| compound | space group | case | functional | N(E) within ~0.4 eV of E_F [states/eV per atom] |
|---|---|---|---|---|
| Ba3Ta4O12 | Im-3m, No. 229 | substitutional Bi on the Ta site (Bi(Ta)), sublattice concentration 1/8 | DFT (PBEsol) | 0.090 |